Computed values

With r2SCAN+rVV10, we obtain for Ca₄Te₃ in R-3m, #166 a nearest-neighbour Ca–Te distance of 3.15 angstrom.

Calculations on interstitial H in Li2O2 in P-62m with r2SCAN with HSE06 band edges (remark: further charges may be stable) yield a transition level ε(0/-) measured from the VBM of 1.55 eV and a transition level ε(0/-) measured down from the CBM of 2.68 eV.

With r2SCAN+rVV10, we obtain for YPSe2S2 in P-1 a nearest-neighbour P–S distance of 2.07 angstrom, a nearest-neighbour P–Se distance of 2.16 angstrom and a nearest-neighbour Y–S distance of 2.80 angstrom.

Calculations on the (0001) surface of CdNa₄P₂ in R-3m, #166 (terminated by Na over P) with r2SCAN+rVV10 yield a mean in-plane tensile surface stress of 0.3 N/m.